Task: estimate the LDA result for antipolar Pbca-HfO$_2$ with 9.38% of the host cations replaced by yttrium and 9.38% by phosphorus (zero pressure, one Hf$_{26}$Y$_3$P$_3$O$_{64}$ SQS) (remark: not checked against measurements).
Answer: energy relative to the monoclinic phase 47.4 meV per formula unit